Relaxed structures from a DFT study of Cu(CH3N(CH2)CH2CH(CH3)O)(dmap) adsorbed on Al/Cu-terminated θ-CuAl2(101)

They can include metastable forms and reference structures, such as a clean host or a free molecule. Learned potentials proposed many of the starting structures, and made any amorphous part.

A slab (Al64C10Cu33H23N2O2), relaxed in rev-vdW-DF2 with the first 40 atoms held:
134
Lattice="14.366 0 0 -5.9777 13.0633 0 0 0 25" pbc="T T F"
Al 4.841 0.175 6
Al 9.481 1.808 6
Al -0.245 3.441 6
Al 4.395 5.074 6
Al 9.035 6.707 6
Al -0.691 8.339 6
Al 3.949 9.972 6
Al 8.589 11.605 6
Cu 0.677 1.055 6.348
Cu 5.317 2.688 6.348
Cu 9.958 4.321 6.348
Cu 0.232 5.954 6.348
Cu 4.872 7.587 6.348
Cu 9.512 9.22 6.348
Cu -0.214 10.852 6.348
Cu 4.426 12.485 6.348
Al 12.49 0.901 6.696
Al 2.764 2.534 6.696
Al 7.404 4.167 6.696
Al -2.322 5.8 6.696
Al 2.318 7.433 6.696
Al 6.958 9.066 6.696
Al -2.768 10.699 6.696
Al 1.872 12.332 6.696
Al 7.045 1.556 7.896
Al 11.685 3.189 7.896
Al 1.959 4.822 7.896
Al 6.599 6.455 7.896
Al -3.127 8.088 7.896
Al 1.513 9.721 7.896
Al 6.153 11.353 7.896
Al -3.573 12.986 7.896
Cu 4.492 1.402 8.244
Cu 9.132 3.035 8.244
Cu -0.594 4.668 8.244
Cu 4.046 6.301 8.244
Cu 8.686 7.934 8.244
Cu -1.04 9.567 8.244
Cu 3.6 11.2 8.244
Cu 8.24 12.833 8.244
Al 10.048 0.655 8.576
Al 0.305 2.27 8.6
Al 4.971 3.907 8.579
Al 9.557 5.539 8.577
Al -0.166 7.168 8.597
Al 4.503 8.822 8.579
Al 9.17 10.432 8.615
Al -0.599 12.094 8.57
Al 2.748 2.527 9.716
Al -2.36 5.701 9.714
Al 2.306 7.378 9.682
Al 1.852 12.322 9.714
Al 12.465 0.836 9.772
Al 7.39 4.107 9.777
Al 6.935 9.004 9.77
Al -2.76 10.671 9.784
Cu 8.28 1.733 10.136
Cu -1.468 3.349 10.134
Cu 3.204 4.985 10.091
Cu 7.802 6.607 10.145
Cu 7.384 11.521 10.145
Cu 3.607 0.163 10.218
Cu -1.906 8.225 10.168
Cu 2.733 9.949 10.196
Al 5.723 1.59 10.5
Al 10.36 3.115 10.509
Al 0.612 4.842 10.488
Al 5.271 6.406 10.507
Al 9.891 7.979 10.504
Al 4.843 11.339 10.507
Al -4.899 12.967 10.515
Al 0.175 9.629 10.567
Al -0.559 12.047 11.421
Al 9.117 10.349 11.536
Al 0.211 2.261 11.621
Al 4.477 8.758 11.609
Al 9.933 0.558 11.695
Al 4.812 3.85 11.72
Al 9.455 5.405 11.659
Al -0.27 7.037 11.758
Cu -2.804 6.743 11.945
Cu 2.005 8.424 11.893
Cu 7.445 0.365 12.002
Cu 12.063 1.95 12.042
Cu 2.292 3.683 11.976
Cu 6.574 10.135 12.044
Cu -3.098 11.712 12.027
Cu 6.944 5.229 12.054
Al 2.729 1.362 12.326
Al 2.434 6.102 12.271
Al -2.706 9.301 12.283
Al 7.395 2.848 12.368
Al 12.031 4.415 12.359
Al 6.941 7.729 12.359
Al 6.488 12.627 12.361
Al 1.778 11.042 12.456
Cu 0.292 8.615 13.514
O -2.377 9.286 14.008
H 4.899 0.04 14.097
H 1.264 0.263 14.073
C 2.356 0.417 14.082
O 1.251 10.438 14.077
N -2.96 12.144 14.106
H -4.71 11.044 14.413
H -1.023 11.374 14.526
C -1.598 12.301 14.643
H 9.486 8.666 14.847
C -3.735 11.176 14.913
H 2.598 0.986 15.003
C -3.062 9.808 15.134
H 1.627 6.263 15.193
H 2.708 7.67 15.151
H 2.846 9.806 15.244
C 1.86 10.3 15.359
H 2.711 12.291 15.385
N 0.666 8.106 15.556
C 10.253 8.812 15.624
H -0.674 6.485 15.675
C 1.846 7.229 15.667
H -1.643 12.59 15.714
H 10.714 7.837 15.832
H -2.303 9.944 15.93
H -3.931 11.614 15.914
C 2.065 11.66 16.013
H -1.371 8.063 16.105
H 1.103 12.179 16.137
C -0.481 7.434 16.193
C 0.937 9.414 16.198
H -0.026 9.937 16.312
H 9.758 9.172 16.539
H 2.102 7.06 16.732
H 2.541 11.552 16.999
H 1.368 9.26 17.209
H -0.277 7.228 17.262

A slab (Al64C10Cu33H23N2O2), relaxed in rev-vdW-DF2 with the first 40 atoms held:
134
Lattice="14.366 0 0 -5.9777 13.0633 0 0 0 25" pbc="T T F"
Al 4.841 0.175 6
Al 9.481 1.808 6
Al -0.245 3.441 6
Al 4.395 5.074 6
Al 9.035 6.707 6
Al -0.691 8.339 6
Al 3.949 9.972 6
Al 8.589 11.605 6
Cu 0.677 1.055 6.348
Cu 5.317 2.688 6.348
Cu 9.958 4.321 6.348
Cu 0.232 5.954 6.348
Cu 4.872 7.587 6.348
Cu 9.512 9.22 6.348
Cu -0.214 10.852 6.348
Cu 4.426 12.485 6.348
Al 12.49 0.901 6.696
Al 2.764 2.534 6.696
Al 7.404 4.167 6.696
Al -2.322 5.8 6.696
Al 2.318 7.433 6.696
Al 6.958 9.066 6.696
Al -2.768 10.699 6.696
Al 1.872 12.332 6.696
Al 7.045 1.556 7.896
Al 11.685 3.189 7.896
Al 1.959 4.822 7.896
Al 6.599 6.455 7.896
Al -3.127 8.088 7.896
Al 1.513 9.721 7.896
Al 6.153 11.353 7.896
Al -3.573 12.986 7.896
Cu 4.492 1.402 8.244
Cu 9.132 3.035 8.244
Cu -0.594 4.668 8.244
Cu 4.046 6.301 8.244
Cu 8.686 7.934 8.244
Cu -1.04 9.567 8.244
Cu 3.6 11.2 8.244
Cu 8.24 12.833 8.244
Al 10.045 0.66 8.58
Al 0.292 2.267 8.599
Al 4.965 3.902 8.609
Al 9.603 5.553 8.575
Al -0.128 7.171 8.598
Al 4.474 8.816 8.587
Al 9.138 10.445 8.582
Al -0.614 12.071 8.588
Al -2.788 10.642 9.734
Al 1.852 12.3 9.655
Al 12.473 0.852 9.771
Al 2.718 2.467 9.751
Al 7.424 4.158 9.756
Al -2.337 5.733 9.769
Al 2.305 7.366 9.802
Al 6.931 9.028 9.754
Cu 3.178 4.978 10.124
Cu 7.826 6.651 10.124
Cu -1.897 8.245 10.142
Cu 7.382 11.526 10.139
Cu 3.666 0.114 10.226
Cu 8.294 1.78 10.184
Cu -1.45 3.349 10.155
Cu 2.72 9.915 10.218
Al 5.748 1.548 10.443
Al 10.37 3.177 10.525
Al 0.657 4.717 10.502
Al 5.259 6.457 10.479
Al 9.905 8.05 10.5
Al 0.2 9.659 10.525
Al 4.829 11.32 10.517
Al -4.877 12.983 10.533
Al 10.004 0.573 11.603
Al 4.856 3.921 11.632
Al -0.21 7.04 11.611
Al 4.483 8.766 11.586
Al 9.063 10.387 11.643
Al 0.297 2.176 11.698
Al 9.48 5.486 11.678
Al -0.64 11.948 11.7
Cu 7.457 0.336 11.874
Cu 2.383 3.513 12.028
Cu 6.947 5.309 11.978
Cu -2.752 6.86 12.031
Cu 6.56 10.153 12.042
Cu -3.189 11.758 11.985
Cu 12.096 1.982 12.055
Cu 1.927 8.37 12.068
Al 7.318 2.918 12.332
Al -2.826 9.352 12.295
Al 2.021 11.145 12.337
Al 6.544 12.654 12.348
Al 12.038 4.479 12.36
Al 2.283 5.972 12.371
Al 6.979 7.765 12.356
Al 3.551 1.368 12.488
O 2.181 9.883 13.582
Cu 0.412 12.762 13.914
O 4.503 1.153 14.01
H 8.903 2.223 14.103
H -0.228 9.711 14.062
C 7.837 2.488 14.232
H 5.122 3.133 14.223
H -2.09 11.156 14.397
H 7.828 3.422 14.835
C 4.83 2.263 14.855
C 1.744 9.842 14.947
N 7.204 1.397 15.037
C 0.208 9.933 15.05
H 2.8 2.984 15.064
H 1.845 7.688 15.146
H 2.185 10.728 15.441
C -1.75 11.301 15.431
H 9.05 0.489 15.519
H 3.383 8.531 15.467
N -0.274 11.27 15.486
C 2.293 8.584 15.601
C 6.013 1.906 15.748
C 3.635 2.672 15.708
H -0.179 9.17 15.758
H -2.11 12.28 15.773
C 8.206 0.966 16.036
H -2.183 10.502 16.064
H 3.299 1.825 16.328
H 6.289 2.805 16.341
H 3.891 3.517 16.368
H 5.687 1.129 16.457
H 8.588 1.838 16.602
H 7.767 0.255 16.743
H 2.064 8.579 16.678
C 0.094 11.433 16.907
H 1.18 11.379 17.047
H -0.27 12.396 17.284
H -0.373 10.629 17.51

A slab (Al64C10Cu33H23N2O2), relaxed in rev-vdW-DF2 with the first 40 atoms held:
134
Lattice="14.366 0 0 -5.9777 13.0633 0 0 0 25" pbc="T T F"
Al 4.841 0.175 6
Al 9.481 1.808 6
Al -0.245 3.441 6
Al 4.395 5.074 6
Al 9.035 6.707 6
Al -0.691 8.339 6
Al 3.949 9.972 6
Al 8.589 11.605 6
Cu 0.677 1.055 6.348
Cu 5.317 2.688 6.348
Cu 9.958 4.321 6.348
Cu 0.232 5.954 6.348
Cu 4.872 7.587 6.348
Cu 9.512 9.22 6.348
Cu -0.214 10.852 6.348
Cu 4.426 12.485 6.348
Al 12.49 0.901 6.696
Al 2.764 2.534 6.696
Al 7.404 4.167 6.696
Al -2.322 5.8 6.696
Al 2.318 7.433 6.696
Al 6.958 9.066 6.696
Al -2.768 10.699 6.696
Al 1.872 12.332 6.696
Al 7.045 1.556 7.896
Al 11.685 3.189 7.896
Al 1.959 4.822 7.896
Al 6.599 6.455 7.896
Al -3.127 8.088 7.896
Al 1.513 9.721 7.896
Al 6.153 11.353 7.896
Al -3.573 12.986 7.896
Cu 4.492 1.402 8.244
Cu 9.132 3.035 8.244
Cu -0.594 4.668 8.244
Cu 4.046 6.301 8.244
Cu 8.686 7.934 8.244
Cu -1.04 9.567 8.244
Cu 3.6 11.2 8.244
Cu 8.24 12.833 8.244
Al 10.012 0.642 8.585
Al 0.291 2.273 8.598
Al 4.933 3.912 8.579
Al 9.57 5.545 8.636
Al -0.125 7.201 8.554
Al 4.512 8.803 8.598
Al 9.134 10.44 8.592
Al -0.575 12.088 8.582
Al -2.3 5.724 9.646
Al 12.467 0.816 9.725
Al -2.794 10.706 9.731
Al 2.743 2.48 9.765
Al 7.359 4.11 9.762
Al 2.308 7.393 9.753
Al 6.953 8.999 9.794
Al 1.849 12.285 9.776
Cu 3.172 4.995 10.143
Cu 2.739 9.906 10.144
Cu 7.377 11.514 10.142
Cu 3.635 0.103 10.151
Cu 8.26 1.727 10.154
Cu -1.465 3.349 10.191
Cu 7.815 6.641 10.2
Cu -1.9 8.367 10.162
Al 5.715 1.515 10.511
Al 10.313 3.145 10.547
Al 0.627 4.75 10.506
Al 5.272 6.439 10.543
Al 9.866 8.155 10.508
Al 0.197 9.758 10.508
Al 4.84 11.309 10.495
Al -4.894 12.949 10.5
Al -0.159 7.139 11.453
Al 4.855 3.836 11.626
Al 4.485 8.747 11.572
Al 9.933 0.535 11.653
Al 0.23 2.188 11.657
Al 9.431 5.475 11.719
Cu -2.744 6.826 11.71
Al 9.065 10.431 11.706
Al -0.688 12.02 11.715
Cu 12.054 1.881 11.959
Cu 2.337 3.605 12.042
Cu 6.927 5.256 12.017
Cu 1.923 8.526 12.026
Cu 6.55 10.087 12.021
Cu -3.194 11.787 12.037
Cu 7.41 0.357 12.055
Al 7.38 2.869 12.35
Al 11.962 4.468 12.309
Al 2.241 6.109 12.322
Al 2.762 1.216 12.359
Al -2.72 9.426 12.417
Al 1.883 11.032 12.358
Al 6.511 12.582 12.354
Al 6.999 7.72 12.848
Cu 10.182 6.987 13.565
H -0.888 7.524 13.992
O 8.432 7.918 13.998
O -2.655 8.625 14.024
C -1.947 4.88 14.245
H -0.949 5.344 14.154
H 4.404 6.097 14.294
H 4.032 8.455 14.296
C -1.577 7.999 14.726
H 5.963 5.414 14.825
N 5.863 7.53 14.834
H -0.38 9.795 14.839
H -1.819 3.998 14.898
N 11.487 5.855 14.902
H 5.294 9.579 14.861
H 7.578 9.574 14.887
C 5.227 6.209 15.015
C 4.847 8.588 15.023
H 10.041 4.355 15.203
C 8.029 8.607 15.196
C -0.793 9.034 15.518
C -2.136 6.904 15.64
H 9.993 9.4 15.614
C 10.585 5.107 15.794
C 6.961 7.721 15.817
H 4.822 6.109 16.039
H 7.417 6.74 16.025
H 4.425 8.53 16.043
H 0.049 8.563 16.05
C 9.172 8.899 16.143
H -1.306 6.447 16.215
H -1.443 9.537 16.25
H 9.855 5.787 16.255
H -2.825 7.375 16.358
H 11.15 4.586 16.592
H 9.558 7.972 16.594
H 6.561 8.131 16.763
H 8.822 9.552 16.957

A slab (Al64C10Cu33H23N2O2), relaxed in rev-vdW-DF2 with the first 40 atoms held:
134
Lattice="14.366 0 0 -5.9777 13.0633 0 0 0 25" pbc="T T F"
Al 4.841 0.175 6
Al 9.481 1.808 6
Al -0.245 3.441 6
Al 4.395 5.074 6
Al 9.035 6.707 6
Al -0.691 8.339 6
Al 3.949 9.972 6
Al 8.589 11.605 6
Cu 0.677 1.055 6.348
Cu 5.317 2.688 6.348
Cu 9.958 4.321 6.348
Cu 0.232 5.954 6.348
Cu 4.872 7.587 6.348
Cu 9.512 9.22 6.348
Cu -0.214 10.852 6.348
Cu 4.426 12.485 6.348
Al 12.49 0.901 6.696
Al 2.764 2.534 6.696
Al 7.404 4.167 6.696
Al -2.322 5.8 6.696
Al 2.318 7.433 6.696
Al 6.958 9.066 6.696
Al -2.768 10.699 6.696
Al 1.872 12.332 6.696
Al 7.045 1.556 7.896
Al 11.685 3.189 7.896
Al 1.959 4.822 7.896
Al 6.599 6.455 7.896
Al -3.127 8.088 7.896
Al 1.513 9.721 7.896
Al 6.153 11.353 7.896
Al -3.573 12.986 7.896
Cu 4.492 1.402 8.244
Cu 9.132 3.035 8.244
Cu -0.594 4.668 8.244
Cu 4.046 6.301 8.244
Cu 8.686 7.934 8.244
Cu -1.04 9.567 8.244
Cu 3.6 11.2 8.244
Cu 8.24 12.833 8.244
Al 10.022 0.641 8.599
Al 0.299 2.292 8.605
Al 4.96 3.907 8.568
Al 9.613 5.546 8.614
Al -0.149 7.191 8.577
Al 4.48 8.799 8.605
Al 9.163 10.463 8.589
Al -0.585 12.07 8.592
Al 12.477 0.873 9.736
Al 7.383 4.106 9.715
Al 2.283 7.385 9.724
Al 6.921 9.056 9.712
Al 2.751 2.477 9.761
Al -2.307 5.782 9.816
Al -2.768 10.63 9.82
Al 1.845 12.255 9.785
Cu 3.625 0.086 10.149
Cu 8.261 1.715 10.143
Cu 3.219 4.972 10.1
Cu 7.364 11.553 10.124
Cu -1.438 3.429 10.239
Cu 7.815 6.667 10.194
Cu -1.865 8.264 10.211
Cu 2.731 9.873 10.17
Al 9.866 8.2 10.416
Al 5.719 1.505 10.517
Al 10.377 3.114 10.528
Al 0.697 4.845 10.466
Al 5.28 6.453 10.532
Al 4.807 11.329 10.508
Al -4.911 12.995 10.511
Al 0.178 9.648 10.564
Al 9.512 5.426 11.524
Al 9.966 0.583 11.645
Al 0.269 2.251 11.676
Al 4.878 3.839 11.652
Al 4.467 8.737 11.702
Al 8.997 10.481 11.696
Al -0.665 12.002 11.661
Al -0.184 6.999 11.844
Cu -2.972 6.954 11.923
Cu 7.437 0.325 12.048
Cu 12.119 1.967 11.994
Cu 2.375 3.635 12.028
Cu 6.981 5.193 11.955
Cu 6.496 10.172 12
Cu 1.88 8.475 12.057
Cu -3.207 11.781 12.051
Al 2.642 6.17 12.25
Al 7.405 2.828 12.341
Al 7.467 7.957 12.32
Al 6.516 12.646 12.34
Al 2.771 1.23 12.353
Al 1.847 10.985 12.373
Al 12.188 4.657 12.485
Al -2.957 9.351 12.465
O -0.805 5.801 13.231
O 8.021 7.516 13.934
Cu 10.562 7.525 14.106
H 10.086 2.989 14.267
H 9.564 5.23 14.301
N 11.538 4.519 14.443
H 11.734 2.405 14.649
C 10.517 5.596 14.723
C -0.862 5.995 14.671
C 10.995 3.198 14.847
H -1.478 6.898 14.853
H 1.014 7.057 14.903
H 6.632 8.698 14.938
H 8.541 9.963 14.854
H -3.708 10.607 14.989
H -0.928 3.892 15.109
H 1.151 5.286 15.058
C 7.552 8.107 15.141
C -1.584 4.776 15.214
C 0.515 6.156 15.285
C 8.547 9.173 15.622
H 6.276 6.476 15.727
H 10.397 5.594 15.828
N 9.965 8.767 15.793
H 10.74 3.216 15.921
C -3.58 9.994 15.891
H -2.519 9.722 15.981
C 7.166 6.994 16.113
H 7.962 6.242 16.2
H -1.831 4.905 16.284
H 0.421 6.253 16.378
H 8.174 9.625 16.566
H -3.875 10.589 16.779
C 10.157 8.018 17.05
H 9.562 7.102 17.055
H 6.93 7.392 17.113
H -3.148 7.75 17.152
H 9.862 8.639 17.919

A slab (Al64C10Cu33H23N2O2), relaxed in rev-vdW-DF2 with the first 40 atoms held:
134
Lattice="14.366 0 0 -5.9777 13.0633 0 0 0 25" pbc="T T F"
Al 4.841 0.175 6
Al 9.481 1.808 6
Al -0.245 3.441 6
Al 4.395 5.074 6
Al 9.035 6.707 6
Al -0.691 8.339 6
Al 3.949 9.972 6
Al 8.589 11.605 6
Cu 0.677 1.055 6.348
Cu 5.317 2.688 6.348
Cu 9.958 4.321 6.348
Cu 0.232 5.954 6.348
Cu 4.872 7.587 6.348
Cu 9.512 9.22 6.348
Cu -0.214 10.852 6.348
Cu 4.426 12.485 6.348
Al 12.49 0.901 6.696
Al 2.764 2.534 6.696
Al 7.404 4.167 6.696
Al -2.322 5.8 6.696
Al 2.318 7.433 6.696
Al 6.958 9.066 6.696
Al -2.768 10.699 6.696
Al 1.872 12.332 6.696
Al 7.045 1.556 7.896
Al 11.685 3.189 7.896
Al 1.959 4.822 7.896
Al 6.599 6.455 7.896
Al -3.127 8.088 7.896
Al 1.513 9.721 7.896
Al 6.153 11.353 7.896
Al -3.573 12.986 7.896
Cu 4.492 1.402 8.244
Cu 9.132 3.035 8.244
Cu -0.594 4.668 8.244
Cu 4.046 6.301 8.244
Cu 8.686 7.934 8.244
Cu -1.04 9.567 8.244
Cu 3.6 11.2 8.244
Cu 8.24 12.833 8.244
Al 10.048 0.655 8.576
Al 0.306 2.27 8.601
Al 4.971 3.907 8.579
Al 9.558 5.539 8.577
Al -0.167 7.168 8.596
Al 4.505 8.822 8.578
Al 9.171 10.432 8.615
Al -0.599 12.093 8.571
Al 2.749 2.526 9.718
Al -2.36 5.701 9.714
Al 2.306 7.377 9.68
Al 1.852 12.324 9.713
Al 12.466 0.836 9.772
Al 7.39 4.107 9.777
Al 6.936 9.004 9.77
Al -2.76 10.67 9.785
Cu 8.28 1.733 10.136
Cu -1.467 3.349 10.134
Cu 3.203 4.985 10.092
Cu 7.802 6.607 10.145
Cu 7.385 11.521 10.145
Cu 3.608 0.162 10.219
Cu -1.905 8.227 10.171
Cu 2.735 9.95 10.194
Al 5.724 1.589 10.5
Al 10.361 3.116 10.508
Al 0.611 4.843 10.489
Al 5.272 6.405 10.507
Al 9.892 7.979 10.503
Al 4.844 11.34 10.507
Al -4.897 12.967 10.515
Al 0.178 9.63 10.56
Al -0.558 12.046 11.422
Al 9.118 10.349 11.537
Al 0.212 2.26 11.621
Al 4.48 8.758 11.606
Al 9.935 0.559 11.694
Al 4.812 3.85 11.72
Al 9.456 5.405 11.658
Al -0.271 7.041 11.759
Cu -2.804 6.742 11.945
Cu 2.009 8.424 11.886
Cu 7.447 0.364 12.001
Cu 12.064 1.95 12.042
Cu 2.292 3.682 11.977
Cu 6.576 10.136 12.044
Cu -3.096 11.711 12.028
Cu 6.945 5.229 12.054
Al 2.731 1.361 12.328
Al 2.422 6.1 12.276
Al -2.708 9.3 12.287
Al 7.394 2.847 12.368
Al 12.032 4.415 12.359
Al 6.942 7.729 12.359
Al 1.782 11.041 12.45
Al 6.49 12.628 12.361
Cu 0.328 8.586 13.534
O -2.378 9.281 14.01
H 4.908 0.032 14.095
H 1.272 0.263 14.082
C 2.365 0.415 14.086
O 1.272 10.426 14.071
N -2.953 12.14 14.109
H -4.704 11.042 14.42
H -1.019 11.365 14.523
C -1.59 12.294 14.643
H 9.493 8.659 14.868
C -3.729 11.174 14.918
H 2.612 0.984 15.005
C -3.056 9.806 15.139
H 1.666 6.272 15.232
H 2.74 7.684 15.178
H 2.87 9.824 15.249
C 1.88 10.312 15.356
H 2.715 12.309 15.357
N 0.696 8.115 15.579
C 10.264 8.812 15.64
H -0.635 6.488 15.721
C 1.88 7.243 15.698
H -1.632 12.582 15.713
H 10.729 7.839 15.852
H -2.29 9.944 15.93
H -3.921 11.614 15.919
C 2.074 11.682 15.993
H -1.342 8.069 16.123
H 1.108 12.194 16.112
C -0.448 7.446 16.224
C 0.962 9.43 16.206
H -0.004 9.95 16.316
H 9.773 9.177 16.556
H 2.137 7.085 16.764
H 2.552 11.59 16.981
H 1.395 9.29 17.218
H -0.245 7.258 17.296
